Computed values

Formula & Symmetry & System & Theory & γ_surf [J/m²] \\
\hline
trigonal ZrCrCN & P3m1 & (11-20) slab, 6.0 Å thick layer & PET-OMat-S (machine-learned potential) & 0.97 \\
D022-TiGa3 & - & (100) slab, 7.5 Å thick layer & PET-OMat-S (machine-learned potential) & 1.35 \\